Simulation summary

compound; space group; case; method; energy relative to the unstrained cell [meV/atom]; mean in-plane stress, positive in tension [GPa]
Pb8Se7Te; C2/m; -1% isotropic strain within the (100) plane; PBEsol; 1.236; -0.641